Simulation summary

Task: estimate the DFT-r2SCAN result for Ca1 Se3 (P-421m).
Answer: mass per unit volume 4.76 g/cc, energy relative to competing phases 159 meV atom⁻¹ and cohesion energy 3.42 eV atom⁻¹